Calculated properties

Crystal & Space group & System & Method & Remark & Result \\
\hline
alpha-germanium & - & Ag on a lattice site, total magnetic moment 1 μB for q = -2 and 0 μB for q = -3 & DD-r²SCAN & one charge would lose its carrier to a band; such values missed their lab check & vertical emission energy if radiative (hole capture at charge -3) 0.67 eV \\
bare Cu(111) & - & reaction [C4H4N]* + HfCp(NMe2)3 → NMe2* + [C4H4N]Hf(C5H5)(NMe2)2* (HfCp(NMe2)3 = (cyclopentadienyl)tris(dimethylamido)hafnium) at a full inhibitor layer of pyrrole (bound by pyrrole → C4H4N* + ½ H2; 4.0 per nm²), less one molecule per cell,, 1.48 nm² cell & optB88-vdW//r²SCAN+rVV10 & not checked against measurements; from a constrained structure, not a true saddle & transition-state energy (relative to the separated reactants) -0.44 eV; activation barrier (from the adsorbed state) 0.86 eV \\
rhombohedral ZnInGaO$_4$ (IGZO) & R3m, rhombohedral & O vacancy, ordered cell, site: O (nearest neighbors 1 Ga, 3 Zn), charge state: 0 & r²SCAN + T-matrix & not checked against measurements; the real, disordered material conducts heat much less well; a lower structure may have been missed; this charge state may not be the stable one & resonant phonon-scattering frequency 2.0 THz \\
CCCCC/Mo(321) adsorption system & - & - & rev-vdW-DF2 & this method missed its lab check & formation energy (against CH4(g) and H2(g)) 5.31 eV \\